{"formula": "Ti₄TeO₃", "sg": "P6̄m2", "xc": "PBE", "density ρ [g/cm3]": 6.180, "mean nearest-neighbour distance [angstrom]": 2.280, "cell length a [angstrom]": 3.007, "lattice parameter c [angstrom]": 12.60, "average O-site bond length (6 nearest neighbors) [angstrom]": 2.218}
{"formula": "Pt₇Ga", "sg": "Fm3̄m", "xc": "PBEsol", "density ρ [g/cm3]": 20.04, "mean nearest-neighbour distance [angstrom]": 2.760, "cell length a [angstrom]": 7.807, "average Ga-site bond length (12 nearest neighbors) [angstrom]": 2.760}